Computed values

compound	case	functional	remark	isotropic ²⁷Al HFCC [MHz]	b(²⁷Al) = (A∥ − A_iso)/2 [MHz]
2H-aluminum nitride	substitutional sulfur impurity at the nitrogen site paired with a substitutional germanium impurity at the aluminum site (S_N–Ge_Al), charge +1, spin 1/2, about Cs symmetry, nucleus: Al with 4 N at 1.89 to 1.90 Å, 3.33 Å from the atom with the most spin	r2SCAN on HSE06 geometries	this charge is never the stable one; the isotropic part lacks core polarization	34.7	2.53